Computed values

PBEsol+SOC predicts that Al4Co5Cu (space group #123) (on the lattice of Ir5CuAl4) has a N(E) within ~0.2 eV of E_F of 0.838 states/eV per atom, a highest spin magnetic moment among all atomic sites of 0.752 Bohr magnetons and a magnitude of the largest atomic orbital magnetic moment of 0.050 Bohr magnetons.